DFT results

* baddeleyite-type HfO2, nitrogen interstitial, net spin 1 μB at charge +2 and 0 μB at charge +1: r²SCAN + one-dimensional multiphonon theory with HSE06 coupling (remark: the host also self-traps holes; from an extrapolated curve; such values missed their lab check badly, and real capture can be far faster) σ_p(T = 300 K) for direct multiphonon capture of a hole at a defect of charge +1 1.8e-17 cm²
* 4H-CSi, interstitial silicon, net spin 1 μB at charge +3 and 0 μB at charge +2: r²SCAN + one-dimensional multiphonon theory with HSE06 coupling (remark: one charge is never the lowest (negative U); other routes probably dominate; the repulsion is overstated; such values missed their lab check badly, and real capture can be far faster) σ_p(T = 300 K) for direct multiphonon capture of a hole at a defect of charge +2 5.9e-23 cm²
* GaN, silicon on the nitrogen site, net spin 0 μB at charge +3 and 1 μB at charge +2: DD-r²SCAN + one-dimensional multiphonon theory with HSE06 coupling (remark: it has rearranged away from the named sites; one charge is never the lowest (negative U); the same atoms are lower as another defect; other routes probably dominate; such values missed their lab check badly, and real capture can be far faster) electron capture cross section by direct multiphonon emission at 300 K for the defect in charge state +3 1.5e-23 cm²